DFT results

the aqueous cleavage of the Si-N bond of Si(OH)3-NH2 (a cluster model of silicon nitride) by F⁻, 1 further explicit water, etchant at 1 mol/L, associative path by LC-ωPBE-D3(BJ)/SMD//B3LYP-D4 (remark: this method missed its lab check; in ωB97M-V/SMD it lies below a neighboring minimum, so is no barrier from that side; with so few waters the separated reactants lie too high, so the etchant seems too reactive) => ΔG(TS3, H transfer) vs. separated reactants at 25 °C 8.4 kJ mol⁻¹
W (110), bare, reaction Mo(NtBu)2(NMe2)2 → Mo(NtBu)2(NMe2)* + NMe2* (Mo(NtBu)2(NMe2)2 = bis(tert-butylimido)bis(dimethylamido)molybdenum) at a full inhibitor layer of bis(dimethylamino)dimethylsilane (bound by SiMe2(NMe2)2 → SiC4H12N* + C2H6N*; 1.3 per nm²), less one molecule per cell,, 1.48 nm² cell by r²SCAN+rVV10 (remark: an unconfirmed saddle; the inhibitors move aside, over an unknown barrier) => r‡(Mo–N) for the reacting atoms 3.26 Å, r‡(Mo–W) for the reacting atoms 2.75 Å, r‡(N–W) for the reacting atoms 2.09 Å
4H-silicon carbide, substitutional Te impurity at the C site, 4H polytype, quasi-cubic (k) C site, neutral, 1e20 defects/cm³, averaged over directions by HSE06 (partly with r²SCAN force constants) + T-matrix and Boltzmann transport (remark: the same calculation in r2SCAN missed its lab check; from a small supercell, whose images affect the defect strongly) => decrease in the lattice contribution to the thermal conductivity at 300 K 70 %, additional thermal resistivity at 300 K 5.0 m K/kW
gallium and scandium co-doped monoclinic ZrO₂ (P21/c) on 6.25% and 6.25% of cation sites respectively, with 3.12% of O sites vacant for charge compensation, stress-free, one quasi-random Zr28Ga2Sc2O62 cell by r²SCAN+rVV10 (remark: not checked against measurements) => shortest pseudocubic lattice parameter 5.143 Å, intermediate edge length of the pseudocubic cell 5.187 Å, longest pseudocubic axis 5.284 Å
P21/c monoclinic phase of Hf₀.₂₅Zr₀.₇₅O₂ with Sc dopants at 6.25% of cation sites and charge-neutralizing O vacancies at 1.56% of sites, stress-free, one quasi-random Zr23Hf7Sc2O63 cell by DFT (LDA) => ⟨ε^S⟩, static relative permittivity 18.7, minimum principal value of the static relative permittivity tensor at fixed strain 15.6, middle eigenvalue of the static dielectric tensor at fixed strain 19.4, largest principal static dielectric constant at fixed strain 21.1
reaction 2 Zn(C2H5)2(g) + MoO2F2(g) → Mo(s) + 2 Zn(C2H5)F(g) + C2H4(g) + 2 CO(g) + 3 H2(g) by r²SCAN+rVV10//rev-vdW-DF2 (remark: this method missed its lab check, putting depositions too far uphill) => ΔEel for the reaction 4.75 eV, reaction Gibbs energy at 200 °C with all gaseous species at partial pressures of 1 bar 0.90 eV, reaction Gibbs energy at 300 °C with all gaseous species at partial pressures of 1 bar 0.25 eV, reaction Gibbs energy at 400 °C with all gaseous species at partial pressures of 1 bar -0.41 eV
CrB-type yttrium monosilicide (Cmcm, No. 63), r2SCAN structure, axes c < a < b by PBEsol + Boltzmann transport with a constant relaxation time (remark: the same calculation in r2SCAN missed its lab check on Hall coefficients for a constant mean free path; so anisotropic that a polycrystal's value can lie far from the mean) => ordinary low-field Hall coefficient RH for B ∥ a at 295 K (negative for electrons) 0.884 ×10⁻¹⁰ m³/C, initial slope dρ_H/dB of the ordinary Hall resistivity for B ∥ b at 295 K (negative if electron-like) 6.20 ×10⁻¹⁰ m³/C, ordinary Hall resistivity per unit field ρH/B at 295 K for weak B along c (negative for electron-like conduction) 4.33 ×10⁻¹⁰ m³/C, ordinary Hall coefficient R0 in the weak-field limit at 295 K, averaged over directions (negative for electron-like carriers) 3.81 ×10⁻¹⁰ m³/C
ordered Hf₀.₅Zr₀.₅O₂ (Pc, No. 7), H interstitial adjacent to the H interstitial, polar orthorhombic phase, Hf and Zr in alternate (001) planes, charge -1, spin 1/2, about C1 symmetry, nucleus: H with 1 H at 0.82 Å, 1 Hf at 2.18 Å and 2 Zr at 2.22 to 2.48 Å, part of the defect, 2.63 Å from the atom with the most spin by hybrid DFT (HSE06) (remark: this charge is never the stable one) => A_iso(¹H) 84.3 MHz, T(¹H) (A∥ = A_iso + 2T) 10.0 MHz, local spin population from Voronoi analysis 0.141 electrons, l = 0 projected spin population in the atom's PAW sphere 0.021 electrons, spin-up minus spin-down p occupation in the atom's PAW sphere 0.006 electrons
amorphous In-Zn oxide (In:Zn = 1:2), Zn atom (neighbours O at 1.95, 2.03, 2.04 and 2.49 Å; H at 1.69 Å; nearest metal In at 2.89 Å; 1.69 Å from the defect) at interstitial H (charge -1; as H on metal; nearest metals Zn at 1.7 Å, Zn at 1.8 Å, In at 2.1 Å, Zn at 3.1 Å and Zn at 3.7 Å) by HSE06 on r²SCAN geometries (remark: such values missed their lab check; a learned potential made the glass; usually not the lowest form at this charge) => C_Q (e²qQ/h) of ⁶⁷Zn 19.3 MHz, EFG asymmetry parameter η 0.37
bare GaN(10-10), etch step *NH + HF(g) → F (on 1 Ga) + *NH-H (HF splitting its H-F bond; once the site has reacted with 1 HF), 0.99 nm² cell by r²SCAN+rVV10 => change in zero-point energy from the adsorbed reactant to the transition state -0.07 eV, ΔE_ZPE of the transition state vs. separated reactants -0.02 eV, ZPE(adsorbed reactant state) − ZPE(separated reactants) 0.05 eV, ZPE correction to the reaction energy (separated reactants → product) 0.12 eV
TiN(111), with a full layer of O in the places of the next N, and H on one O in three, surface Ti atom (bonded to 3 O, and to O of the adsorbate; 0.6 Å above the adsorbate-free surface's top heavy atom) beside intact adsorbed OH, coverage 1.08 per nm² by r²SCAN ΔSCF on r²SCAN+rVV10 geometries (remark: its lab check passed, but had no case like this; an idealized termination; at best metastable, as a reacted form is lower; a bond of the surface opens) => ΔBE(Ti 2p3/2) vs. the substrate peak 1.26 eV, Ti 2p3/2 initial-state shift vs. the substrate line 1.45 eV, ΔBE_final(Ti 2p3/2) vs. substrate peak -0.19 eV
reaction Al(C2H5)3(g) + 1/3 [CuI]3(g) → Cu(s) + Al(C2H5)2I(g) + 1/2 C2H4(g) + 1/2 C2H6(g) by RPBE//rev-vdW-DF2 (remark: this method missed its lab check, putting depositions too far uphill) => ΔEel for the reaction -0.75 eV, reaction Gibbs energy at 200 °C with all gaseous species at partial pressures of 1 bar -1.12 eV, reaction Gibbs energy at 300 °C with all gaseous species at partial pressures of 1 bar -1.20 eV, reaction Gibbs energy at 400 °C with all gaseous species at partial pressures of 1 bar -1.27 eV